First-principles data

With DD-r2SCAN + one-dimensional multiphonon theory with HSE06 coupling, we obtain for an Au_Si-Te_Si pair in Si (N↑ − N↓ equivalent to 2 μB at q = +1 and 1 μB at q = 0) (remark: the spin is unsure; from an extrapolated curve; other routes probably dominate; such values missed their lab check badly, and real capture can be far faster) a direct MPE electron capture cross section at 300 K (initial charge +1) of 1.3e-22 cm².